Simulation summary

At the r²SCAN with independent particles and HSE06's gap level, InAlSiS<sub>4</sub> (space group I222) shows a high-frequency dielectric constant ε<sub>∞</sub> in the independent-particle approximation of 5.05, a constringence of 14.4, a variation of the optical absorption onset with polarisation of 0.19 eV and a linear absorption coefficient at a wavelength of 589 nm of 0.00 per μm.
At the r²SCAN with independent particles and HSE06's gap level, the mercury niobium oxide HgNbO<sub>3</sub> (space group P2<sub>1</sub>/c) shows a high-frequency dielectric constant ε<sub>∞</sub> in the independent-particle approximation of 5.72, a constringence of 12.3, a variation of the optical absorption onset with polarisation of 0.21 eV, a photovoltaic efficiency limit for an absorber thickness of 500 nm of 2.0 % and a linear absorption coefficient at a wavelength of 589 nm of 0.00 per μm.
According to r²SCAN+rVV10 with independent particles and HSE06's gap, the rubidium nickel sulfide Rb<sub>2</sub>Ni<sub>3</sub>S<sub>4</sub> (space group Fmmm) has a high-frequency dielectric constant ε<sub>∞</sub> in the independent-particle approximation of 5.81, a variation of the optical absorption onset with polarisation of 0.72 eV, a photovoltaic efficiency limit for an absorber thickness of 500 nm of 8.1 % and a linear absorption coefficient at a wavelength of 589 nm of 0.00 per μm.
At the an independent-particle absorption spectrum (r²SCAN, shifted to HSE06's gap) level, the calcium gallium arsenide CaGa<sub>2</sub>As<sub>2</sub> (space group R-3m) shows a high-frequency dielectric constant ε<sub>∞</sub> in the independent-particle approximation of 12.00, a long-wavelength birefringence in the independent-particle approximation of 0.231, a long-wavelength refractive index (IPA) of 3.46, a variation of the optical absorption onset with polarisation of 0.91 eV and a calculated blueshift of the optical absorption onset from the electronic band gap of 0.48 eV.
According to r²SCAN+rVV10 with independent particles and r²SCAN+rVV10's gap, LiMgAs (space group F-43m) has a high-frequency dielectric constant ε<sub>∞</sub> in the independent-particle approximation of 7.17 and a variation of the optical absorption onset with polarisation of 0.00 eV.
According to r²SCAN with independent particles and r²SCAN's gap, BaInAsO (space group Cmc2<sub>1</sub>) (gap: own, wavelength: 589, thickness: 500) has a high-frequency dielectric constant ε<sub>∞</sub> in the independent-particle approximation of 7.20.
According to an independent-particle absorption spectrum (r²SCAN+rVV10, shifted to HSE06's gap), cubic Na<sub>3</sub>PSe<sub>4</sub> (space group I-43m) has a high-frequency dielectric constant ε<sub>∞</sub> in the independent-particle approximation of 5.13, a long-wavelength birefringence in the independent-particle approximation of 0.000, a long-wavelength refractive index (IPA) of 2.26, a variation of the optical absorption onset with polarisation of 0.00 eV and a calculated blueshift of the optical absorption onset from the electronic band gap of 1.21 eV.
According to an independent-particle absorption spectrum (r²SCAN, shifted to HSE06's gap), BaUO2F4 (space group C2/m) has a high-frequency dielectric constant ε<sub>∞</sub> in the independent-particle approximation of 2.73, a constringence of 59.4, a variation of the optical absorption onset with polarisation of 0.35 eV and a calculated blueshift of the optical absorption onset from the electronic band gap of 1.26 eV.
At the r²SCAN+rVV10 with independent particles and HSE06's gap level, MgAl<sub>2</sub>GeSb<sub>4</sub> (space group I-4) shows a high-frequency dielectric constant ε<sub>∞</sub> in the independent-particle approximation of 11.94, a variation of the optical absorption onset with polarisation of 0.09 eV and a linear absorption coefficient at a wavelength of 589 nm of 16.86 per μm.
At the r²SCAN+rVV10 with independent particles and HSE06's gap level, the sodium cadmium phosphide Na<sub>4</sub>CdP<sub>2</sub> (space group R-3m) shows a high-frequency dielectric constant ε<sub>∞</sub> in the independent-particle approximation of 5.82, a variation of the optical absorption onset with polarisation of 0.29 eV and a linear absorption coefficient at a wavelength of 589 nm of 2.16 per μm.
According to r²SCAN+rVV10 with independent particles and HSE06's gap, ordered Sn<sub>1.5</sub>Si<sub>0.5</sub>SF<sub>3</sub> (space group P31m) has a high-frequency dielectric constant ε<sub>∞</sub> in the independent-particle approximation of 5.47, a variation of the optical absorption onset with polarisation of 0.12 eV, a photovoltaic efficiency limit for an absorber thickness of 500 nm of 11.7 % and a linear absorption coefficient at a wavelength of 589 nm of 0.00 per μm.
According to r²SCAN with independent particles and HSE06's gap, NaY3SiS7 (space group P63) has a high-frequency dielectric constant ε<sub>∞</sub> in the independent-particle approximation of 6.08, a constringence of 15.8, a variation of the optical absorption onset with polarisation of 0.07 eV, a photovoltaic efficiency limit for an absorber thickness of 500 nm of 1.1 % and a linear absorption coefficient at a wavelength of 589 nm of 0.00 per μm.
At the r²SCAN+rVV10 with independent particles and HSE06's gap level, Na<sub>4</sub>ZnPCl<sub>3</sub> (space group P6<sub>3</sub>/mmc) shows a high-frequency dielectric constant ε<sub>∞</sub> in the independent-particle approximation of 3.93, a variation of the optical absorption onset with polarisation of 2.55 eV, a photovoltaic efficiency limit for an absorber thickness of 500 nm of 11.5 % and a linear absorption coefficient at a wavelength of 589 nm of 0.00 per μm.
According to r²SCAN+rVV10 with independent particles and r²SCAN+rVV10's gap, InOBr (space group Pmmn) has a high-frequency dielectric constant ε<sub>∞</sub> in the independent-particle approximation of 4.10, a constringence of 15.4 and a variation of the optical absorption onset with polarisation of 0.27 eV.
According to r²SCAN with independent particles and r²SCAN's gap, ordered ZnSn<sub>0.5</sub>Ge<sub>0.5</sub>As<sub>2</sub> (space group I-4) has a high-frequency dielectric constant ε<sub>∞</sub> in the independent-particle approximation of 14.11 and a variation of the optical absorption onset with polarisation of 0.02 eV.
At the r²SCAN+rVV10 with independent particles and HSE06's gap level, KAlH<sub>2</sub>F<sub>2</sub> (space group P4/mmm) (gap: HSE06, wavelength: 589, thickness: 500) shows a high-frequency dielectric constant ε<sub>∞</sub> in the independent-particle approximation of 2.30.
At the r²SCAN with independent particles and HSE06's gap level, the strontium calcium silicide SrCaSi (space group Pnma) (gap: HSE06, wavelength: 589, thickness: 500) shows a high-frequency dielectric constant ε<sub>∞</sub> in the independent-particle approximation of 12.30.
At the r²SCAN+rVV10 with independent particles and r²SCAN+rVV10's gap level, the cadmium zinc telluride Cd<sub>2</sub>ZnTe<sub>3</sub> (space group Imm2) shows a high-frequency dielectric constant ε<sub>∞</sub> in the independent-particle approximation of 7.92 and a variation of the optical absorption onset with polarisation of 0.07 eV.
At the r²SCAN with independent particles and r²SCAN's gap level, CdI2-type ZrSe<sub>2</sub> shows a high-frequency dielectric constant ε<sub>∞</sub> in the independent-particle approximation of 10.78 and a variation of the optical absorption onset with polarisation of 0.14 eV.
At the r²SCAN with independent particles and HSE06's gap level, KNbMoO6 (space group P1) shows a high-frequency dielectric constant ε<sub>∞</sub> in the independent-particle approximation of 4.92, a constringence of 17.2, a variation of the optical absorption onset with polarisation of 0.34 eV and a linear absorption coefficient at a wavelength of 589 nm of 0.00 per μm.
At the r²SCAN with independent particles and HSE06's gap level, gamma′-GaSe (gap: HSE06, wavelength: 589, thickness: 500) shows a high-frequency dielectric constant ε<sub>∞</sub> in the independent-particle approximation of 7.35. In experiments on GaSe (phase not stated), the electronic permittivity is 7 (single crystal, optical dielectric constant).
According to r²SCAN with independent particles and HSE06's gap, Ba<sub>2</sub>CuO<sub>2</sub>F (space group R-3m) has a high-frequency dielectric constant ε<sub>∞</sub> in the independent-particle approximation of 3.31, a constringence of 20.8, a variation of the optical absorption onset with polarisation of 0.09 eV and a linear absorption coefficient at a wavelength of 589 nm of 0.00 per μm.
According to r²SCAN+rVV10 with independent particles and r²SCAN+rVV10's gap, Mg<sub>2</sub>P<sub>2</sub>Se<sub>6</sub> (space group R-3) has a high-frequency dielectric constant ε<sub>∞</sub> in the independent-particle approximation of 6.90 and a variation of the optical absorption onset with polarisation of 0.15 eV.
At the r²SCAN with independent particles and HSE06's gap level, Ge<sub>2</sub>SiC<sub>3</sub> (space group Cmc2<sub>1</sub>) (gap: HSE06, wavelength: 589, thickness: 500) shows a high-frequency dielectric constant ε<sub>∞</sub> in the independent-particle approximation of 6.86.
At the r²SCAN+rVV10 with independent particles and r²SCAN+rVV10's gap level, β-InSe (space group P6<sub>3</sub>/mmc) shows a high-frequency dielectric constant ε<sub>∞</sub> in the independent-particle approximation of 8.01 and a variation of the optical absorption onset with polarisation of 1.15 eV. As measured, it has an electronic permittivity of 6.7 (β, in the basal plane, 298 K, Lorentz oscillator reflectance fit).
According to r²SCAN+rVV10 with independent particles and HSE06's gap, NaBe<sub>2</sub>(BO<sub>3</sub>)F<sub>2</sub> (space group Cc) (gap: HSE06, wavelength: 589, thickness: 500) has a high-frequency dielectric constant ε<sub>∞</sub> in the independent-particle approximation of 1.90.
At the r²SCAN+rVV10 with independent particles and r²SCAN+rVV10's gap level, In2O2IBr (space group Pmm2) shows a high-frequency dielectric constant ε<sub>∞</sub> in the independent-particle approximation of 4.59 and a variation of the optical absorption onset with polarisation of 1.05 eV.
According to r²SCAN+rVV10 with independent particles and HSE06's gap, SiC (space group R-3m) has a high-frequency dielectric constant ε<sub>∞</sub> in the independent-particle approximation of 6.95, a variation of the optical absorption onset with polarisation of 0.66 eV, a photovoltaic efficiency limit for an absorber thickness of 500 nm of 16.2 % and a linear absorption coefficient at a wavelength of 589 nm of 0.92 per μm. When SiC (3C, F-43m) is measured, the electronic permittivity is 6.52 (300 K).
At the an independent-particle absorption spectrum (r²SCAN+rVV10, shifted to HSE06's gap) level, delafossite CuInO<sub>2</sub> (space group R-3m) shows a high-frequency dielectric constant ε<sub>∞</sub> in the independent-particle approximation of 4.32, a variation of the optical absorption onset with polarisation of 0.34 eV and a calculated blueshift of the optical absorption onset from the electronic band gap of 1.41 eV.
At the r²SCAN+rVV10 with independent particles and HSE06's gap level, ScAlNb2N4 (space group P-3m1) shows a high-frequency dielectric constant ε<sub>∞</sub> in the independent-particle approximation of 14.06, a variation of the optical absorption onset with polarisation of 1.05 eV, a photovoltaic efficiency limit for an absorber thickness of 500 nm of 27.7 % and a linear absorption coefficient at a wavelength of 589 nm of 9.88 per μm.
According to r²SCAN+rVV10 with independent particles and HSE06's gap, CsBrF (space group I4/mmm) has a high-frequency dielectric constant ε<sub>∞</sub> in the independent-particle approximation of 3.13, a variation of the optical absorption onset with polarisation of 1.06 eV and a photovoltaic efficiency limit for an absorber thickness of 500 nm of 0.0 %.
According to r²SCAN+rVV10 with independent particles and r²SCAN+rVV10's gap, the potassium gold antimonide K<sub>2</sub>AuSb (space group Cmcm) has a high-frequency dielectric constant ε<sub>∞</sub> in the independent-particle approximation of 8.23 and a variation of the optical absorption onset with polarisation of 0.61 eV.